WCrP2Br2 [P-6m2, hexagonal], fixed WMoP2Br2 cell by DFT (LDA) → net magnetic moment μ 0.31 μB per atom